Within PBE+D3(BJ), the point defect V_Ga^{0} (site 2 of 3) in InGa3Se4 (space group P2_1/m) (pure-element reservoirs, 32-atom supercell) is found to have an E_f of 2.76 eV. The point defect Cu_P^{0} in LiCu2P2 (space group I4/mmm) (pure-element reservoirs, 25-atom supercell) was studied in PBE, where its E_f equals 1.21 eV. The point defect V_N^{0} (next to 4 Ti and 2 Zr) in ZrTiN2 (space group Pmmn) (pure-element reservoirs, 32-atom supercell) was studied in SevenNet-l3i5 (machine-learned potential), where its E_f equals 2.83 eV. The point defect V_O^{0} (site 4 of 5) in Ba2ScTaO6 (space group Pmm2) (pure-element reservoirs, 30-atom supercell) was studied in MACE-MPA-0 (machine-learned potential), where its E_f equals 6.35 eV. Within PET-MAD-S 1.6 (machine-learned potential), a neutral Se vacancy in a sheet of Ge2SSe (32-atom cell, from the pure elements) (remark: doubtful: it relaxed to a cell whose proportions differ from the given one's by over 8%) is found to have an E_f of 2.33 eV. The point defect H_i^{0} in ScZn12 (space group C2/m) (Zn-rich limit, 26-atom supercell) was studied in rev-vdW-DF2 (remark: doubtful: it includes the strain energy of another functional's geometry), where its E_f equals 0.76 eV. Within PBEsol, the point defect V_N^{0} in 2H-aluminum nitride (Al-rich limit, 36-atom supercell) is found to have an E_f of 3.10 eV. The point defect O_i^{0} in Ge2InSbTe5 (space group P3m1) (pure-element reservoirs, 36-atom supercell) was studied in MACE-MPA-0 (machine-learned potential) (remark: doubtful: it includes the strain energy of another functional's geometry), where its E_f equals -1.01 eV.